Calculated properties

Crystal & Space group & Functional & net spin moment [μB/atom] \\
\hline
La$_{3}$As$_{2}$Se & Immm, #71 & r2SCAN+rVV10 & 0.00 \\
cubic strontium manganite & - & DFT (r2SCAN) & 0.00 \\